First-principles data

compound  space group  theory  cell volume per atom [Å³/atom]
ThMn3Al2  Cmmm  r²SCAN  18.0
Ta<sub>3</sub>Se<sub>4</sub>  P6<sub>3</sub>/m, No. 176  r²SCAN+rVV10  21.4